Computed values

Mn5NbV4 (space group P4/mmm, tetragonal), (101) face, 5.6 Å thick by PBEsol → density of states within about 0.2 eV of the Fermi energy 1.000 states/eV per atom
Nb2Ni2GeSi (space group P4mm), neutral He interstitial, 24-atom cell, from the pure elements by SevenNet-0 (machine-learned potential) → energy of formation -0.03 eV
GeNiPt5Si2 (space group C2, monoclinic), neutral Pt on the Ge site (Pt(Ge)), 36-atom supercell, elemental reference states by LDA (remark: doubtful: it includes the strain energy of another functional's geometry) → energy of formation 1.93 eV
Hg7STe6 (space group I-4m2), Al substituting for Hg (site 4 of 4), 1 in 14 by HSE06 → calculated E_LUMO − E_HOMO 0.000 eV
AgCu4Ni2Pt (space group Pmm2, orthorhombic) by r2SCAN → mean separation ⟨d⟩ between platinum and its 12 closest neighbors 2.617 angstrom
Al6MnSi2 (space group P-62m, hexagonal) by r2SCAN → elastic constant C33 128.1 GPa, elastic constant C44 68.72 GPa, ν_VRH 0.252, polycrystalline longitudinal sound velocity 7.470 km/s, polycrystalline shear wave velocity 4.300 km/s, Debye characteristic temperature from elastic data 574.9 K
Ba2NiGe (space group R3m), (11-20) surface, 6.4 Å film by HSE06 (remark: doubtful: it includes the strain energy of another functional's geometry) → specific surface energy 0.52 J/m^2
ordered Hf0.5Zr1.5C (space group P-3m1, trigonal), Si substituting for C (Si(C)) (next to 6 Zr), 1/12 substitution by PET-OMAD-S (machine-learned potential) → substitutional energy 1.85 eV
SeTi (space group P-6m2, hexagonal), (11-20) face, 11.8 Å thick by HISS (remark: doubtful: it includes the strain energy of another functional's geometry) → specific surface energy 1.13 J/m^2
AgPd6Sb (space group P4/mmm, tetragonal), neutral Sb on the Ag site (Sb(Ag)), 32-atom supercell, elemental reference states by PBEsol → energy of formation -1.80 eV
V2MoSi (space group Ama2), (110) surface, 7.7 Å film by PBEsol → electron work function 4.22 eV
Zn2InSb2 (space group P-3m1), (10-11) surface, 13.4 Å film by PBEsol → electron work function 4.35 eV
Cd4Mg3ZnS2Te6 (space group Cm) by PET-OMat-S (machine-learned potential) → E_form -0.68 eV atom⁻¹
BrIPb (space group R-3m, rhombohedral), Te substituting for I (Te(I)), 1/8 substitution by r2SCAN+rVV10 (remark: doubtful) → lattice parameter c 40.06 angstrom
HCuOF (space group P21/c), Ag substituting for Cu, 1 in 8 by r2SCAN → substitutional energy 1.59 eV
O3S (space group P21/c, monoclinic), Sb substituting for S (Sb(S)), 25% Sb-doped by r2SCAN+D3(BJ) → total spin magnetic moment of the cell 1 Bohr magnetons, maximum site-projected spin moment 0.790 Bohr magnetons
melilite-type Ba2Ge2MgO7, Cl substituting for O (Cl(O)) (next to 1 Ge), 1/14 substitution by r2SCAN → substitutional energy 3.31 eV
GaIn2Zr (space group I4/mmm, tetragonal), (100) face, 4.1 Å thick by PET-OMAD-S (machine-learned potential) → specific surface energy 1.30 J/m^2
CaFe6Ge6 (space group P6/mmm, hexagonal), Pt substituting for Fe (Pt(Fe)), 1/18 substitution by r2SCAN (remark: doubtful: it includes the strain energy of another functional's geometry) → substitutional energy -0.96 eV
Al2CaPtZn (space group I4mm, tetragonal) by PBEsol → density of states within about 0.4 eV of the Fermi energy 0.477 states/eV per atom
La4Cs4SeS3Te4 (space group R3m) by PBEsol → static k value 13.3
S2Se8Sn4Zr (space group Cm, monoclinic), isolated sheet, 1 ML by r2SCAN+D3(BJ) → ionization potential (IP) 6.21 eV
AuCsPRb (space group Ama2, orthorhombic), (010) face, 19.0 Å thick by r2SCAN+D4 → ionization potential (IP) 1.95 eV
Ba3Ge4In2 (space group C2/m, monoclinic), (110) face, 8.4 Å thick by HSE06 → calculated electronic band gap 0.21 eV